Simulation summary

| compound | method | net Bader charge of the adsorbate [e] | work-function difference between the surface with and without the adsorbate, one adsorbate per 1.35 nm² [eV] | highest harmonic vibrational frequency of the adsorbate [cm⁻¹] |
|---|---|---|---|---|
| Ru(CH₂CHCHCH₂) on Ru(101̄5) | rev-vdW-DF2 | -0.41 | -0.48 | 3059 |